First-principles data

Within HSE06, O vacancy with 2 added H atoms near the monoclinic HfO2(001)/amorphous SiO2 interface (2.5 Å into the monoclinic HfO2 from interface 1) (remark: one site in one model; the passivant doesn't stay bonded at the defect; its depth differs with its charge; not checked against measurements) is found to have a binding energy (positive if bound) relative to 2 separate atoms of interstitial H 4.7 Å into the monoclinic HfO2 (Fermi level at the VBM of monoclinic HfO2) of -0.02 eV.